Q: What does DFT (PBE) give for SnPbSi2Ge4 (Cm)?
A: The K0 is 53 GPa.

Task: estimate the CHGNet 0.3.0 (machine-learned potential) result for Au (gold) (Fm-3m).
Answer: K0 107 GPa
Measurements on it find a bulk modulus of 173.2 GPa (fcc, 293 K).

Q: What does DFT (PBE) give for ordered In0.5Ga0.5N (P-4m2)?
A: The K0 is 143 GPa.

Task: estimate the EAM (force field) result for NiAgCu2 (P-3m1).
Answer: K0 116 GPa

Q: What does PET-MAD-S 1.6 (machine-learned potential) give for Ta2NbCN2 (Amm2)?
A: The K0 is 271 GPa.

Q: What does DFT (PBE) give for Y2MgSe4 (Fd-3m)?
A: The K0 is 52 GPa.

Task: estimate the MACE-MPA-0 (machine-learned potential) result for LaBi2Pb (P4/mmm).
Answer: K0 50 GPa

Task: estimate the DFT (PBE) result for La2YScO6 (Pm).
Answer: K0 63 GPa

Q: What does PET-MAD-S 1.6 (machine-learned potential) give for Li8PNH2 (I-4)?
A: The K0 is 34 GPa.

Q: What does PET-OMat-S (machine-learned potential) give for Mn2Co3Ni3 (P-4m2)?
A: The K0 is 131 GPa.

Task: estimate the MACE-MPA-0 (machine-learned potential) result for Ag2AlGaSe4 (I-4).
Answer: K0 48 GPa

Task: estimate the PET-MAD-S 1.6 (machine-learned potential) result for In2Al2SeS5 (C2).
Answer: K0 88 GPa

Task: estimate the SevenNet-l3i5 (machine-learned potential) result for HfZrCo2Ni2Si4 (C2/m).
Answer: K0 191 GPa

Task: estimate the PET-MAD-S 1.6 (machine-learned potential) result for In2AlPAs2 (Pm).
Answer: K0 63 GPa

Q: What does PET-OMAD-S (machine-learned potential) give for InGa4AlN6 (P3)?
A: The K0 is 173 GPa.

Q: What does PBE+D3(BJ) give for TeSe5 (C2)?
A: The K0 is 30 GPa.